At the DFT (PBEsol) level, Sc3PbN in Pm-3m shows a bulk resistivity at room temperature of 35 μΩ·cm.
At the DFT (r2SCAN) level, orthorhombic ThYB₄C₂ in Pmm2, #25 shows a bulk resistivity at room temperature of 21 μΩ·cm.
According to DFT (r2SCAN), AlB2-type BaGa2 in P6/mmm has a bulk resistivity at room temperature of 84 μΩ·cm.
At the DFT (PBEsol) level, rhombohedral GaAgSr₂I in R3m, #160 shows a bulk resistivity at room temperature of 46 μΩ·cm.
According to DFT (r2SCAN), Nb3Ru in P4/mmm has a bulk resistivity at room temperature of 9 μΩ·cm.
According to DFT (r2SCAN), tetragonal Hf₂SiAsTe₂ in P4̄m2, #115 has a bulk resistivity at room temperature of 17 μΩ·cm.
According to DFT (PBEsol), YMgGa in P4/nmm has a bulk resistivity at room temperature of 49 μΩ·cm.
At the DFT (PBEsol) level, antiperovskite TlCa₃N shows a bulk resistivity at room temperature of 38 μΩ·cm.
At the DFT (PBEsol) level, AgAl4 in P-3m1 shows a bulk resistivity at room temperature of 6 μΩ·cm.
According to DFT (r2SCAN), trigonal Rh₂Ca₃H₉ in P3̄m1, #164 has a bulk resistivity at room temperature of 60 μΩ·cm.
According to DFT (r2SCAN), rhombohedral SnInNi₃S₂ in R3̄m, #166 has a bulk resistivity at room temperature of 24 μΩ·cm.
At the DFT (r2SCAN) level, tetragonal BiAuBaLiAs in P4/nmm, #129 shows a bulk resistivity at room temperature of 39 μΩ·cm.
According to DFT (PBEsol), SrPdH3 in Pm-3m has a bulk resistivity at room temperature of 5 μΩ·cm.
According to DFT (PBEsol), CsCl-type osmium monosilicide has a bulk resistivity at room temperature of 4 μΩ·cm.
According to DFT (r2SCAN), cubic SnSc₃N in Pm3̄m, #221 has a bulk resistivity at room temperature of 33 μΩ·cm.
According to DFT (PBEsol), orthorhombic hafnium monosilicide (HfSi) in Cmcm, #63 has a bulk resistivity at room temperature of 11 μΩ·cm.
At the DFT (r2SCAN) level, hexagonal Be₂Pt₃Sr in P6/mmm, #191 shows a bulk resistivity at room temperature of 9 μΩ·cm.
According to DFT (r2SCAN), trigonal Zr₂NH₂ in P3̄m1, #164 has a bulk resistivity at room temperature of 18 μΩ·cm.
At the DFT (r2SCAN) level, tetragonal Ru₂RbP₂ in I4/mmm, #139 shows a bulk resistivity at room temperature of 23 μΩ·cm.
According to DFT (PBEsol), tetragonal SnPd₅P in P4/mmm, #123 has a bulk resistivity at room temperature of 19 μΩ·cm.
According to DFT (r2SCAN), NaTl-type ZnLi has a bulk resistivity at room temperature of 7 μΩ·cm.
According to DFT (r2SCAN), trigonal BeNiCoSi₂ in P3m1, #156 has a bulk resistivity at room temperature of 7 μΩ·cm.
According to DFT (r2SCAN), rhombohedral AlRh₄LiGe₂ in R3̄m, #166 has a bulk resistivity at room temperature of 10 μΩ·cm.
According to DFT (r2SCAN), tetragonal Sn₃AgBa in I4mm, #107 has a bulk resistivity at room temperature of 21 μΩ·cm.
According to DFT (r2SCAN), tetragonal CuLaSb₂ in P4/nmm, #129 has a bulk resistivity at room temperature of 42 μΩ·cm.
At the DFT (r2SCAN) level, WP2 in Cmc21 shows a bulk resistivity at room temperature of 34 μΩ·cm.
According to DFT (r2SCAN), YPd in Cmcm has a bulk resistivity at room temperature of 15 μΩ·cm.
According to DFT (r2SCAN), tetragonal Be₃Pd₂Ni in P4/mmm, #123 has a bulk resistivity at room temperature of 8 μΩ·cm.
At the DFT (PBEsol) level, tetragonal Be₂KP₂ in I4/mmm, #139 shows a bulk resistivity at room temperature of 32 μΩ·cm.
At the DFT (r2SCAN) level, hexagonal ZnLi₂Ge in P6₃/mmc, #194 shows a bulk resistivity at room temperature of 27 μΩ·cm.
Measurements on TaN (P-62m) find a resistivity of 128 μΩ cm (ε). At the DFT (r2SCAN) level, ε-tantalum mononitride in P6̄2m, #189 shows a bulk resistivity at room temperature of 12 μΩ·cm.
At the DFT (PBEsol) level, trigonal Nb₂NaCS₂ in P3̄m1, #164 shows a bulk resistivity at room temperature of 60 μΩ·cm.